First-principles data

| formula | case | method | remark | result |
|---|---|---|---|---|
| gaseous Sn(iPr)⁺ | singlet, cation of: isopropyltin | ωB97X-D3(BJ) | - | center-to-ligand Sn-C separation 2.110 Å |
| a-In-Ga-O (cation ratio In:Ga = 3:1) | O atom (bonded to 2 In and 1 Ga at 1.86 to 2.15 Å), pristine, quenched model 4 | r2SCAN | such values missed their lab check; a learned potential made the glass | oxygen-17 quadrupolar coupling C_Q 5.16 MHz; η (EFG) 0.27 |
| a-In-Zn-O (cation ratio In:Zn = 1:1) | O atom (neighbours Zn at 1.97 Å (which has 3 O), In at 2.24 Å (5 O), In at 2.28 Å (6 O), In at 2.31 Å (5 O); 2.75 Å from the defect) at an O vacancy holding one H (charge +1; as H on metal; the missing O was bonded to 2 In and 1 Zn; nearest metals Zn at 1.9 Å, In at 1.9 Å, In at 2.1 Å, Zn at 3.4 Å and Zn at 3.5 Å) | HSE06 on r2SCAN geometries | such values missed their lab check; a learned potential made the glass | oxygen-17 quadrupolar coupling C_Q 4.89 MHz; η (EFG) 0.27 |
| the second intermediate in the aqueous cleavage of the Hf-N bond of Hf(NH2)3-NHHf(NH2)3 (a cluster model of a nitrogen-rich nitride of Hf) by HF2⁻ | 3 further explicit waters, etchant at 1 mol/L, a path on which the metal first binds the new group; at this point: with the bond whole and a new group other than water on the metal | ωB97M-V/SMD//B3LYP-D4 | - | Wiberg bond index (WBI) for the Hf-N bond to the departing group 0.47; IAO net charge q(Hf) of the central atom 1.67 e; IAO charge on the leaving N -0.94 e |
| gaseous WH2Cl3 | name: trichlorodihydridotungsten | PBE0-D3(BJ)//ωB97X-D3(BJ) | not checked against measurements | anion VDE 3.13 eV |
| aqueous-phase reaction Ge(SiH$_{3}$)$_{2}$(OH)-GeH$_{3}$ + H2O (Ge–Ge cleavage, SiGe cluster model) | +3 explicit H2O, pure H2O, associative | ωB97M-V/SMD//B3LYP-D4 | this method missed its lab check | ΔE$_{elec}$ of the reactant complex vs. separated reactants -34.4 kJ/mol; E$_{elec}$ rel. to isolated reactants (TS1, Ge-O formation/H transfer) 87.5 kJ/mol; first-intermediate (adduct) electronic energy relative to the free reactants 87.0 kJ/mol; relative electronic energy of TS2 (Ge–Ge scission, separated reactants = 0) 96.9 kJ/mol; electronic energy of the post-cleavage intermediate Int2 (new ligand on the central atom) relative to the separated-reactant asymptote 90.9 kJ/mol; ΔE$_{el}$ of the H-transfer transition state TS3 vs. separated reactants 103.1 kJ/mol |
| gas-phase dissociative electron attachment e⁻ + HfCpBr2 → HfCpBr⁻ + Br | - | PBE0-D3(BJ)//ωB97X-D3(BJ) | not checked against measurements | thermochemical threshold E$_{th}$(0 K) 3.94 eV |
| wurtzite GaN with Sr on 25% of the cation sites and Hf on 25% of the cation sites | stress-free, one quasi-random Ga24Sr12Hf12N48 cell, single domain | PBEsol | the same calculation in r2SCAN+rVV10 missed its lab check; uncertain, as one strain is very soft | piezoelectric charge constant d33 19.9 pm/V; piezoelectric charge constant d31 -7.7 pm/V; piezoelectric charge constant d15 -5.4 pm/V |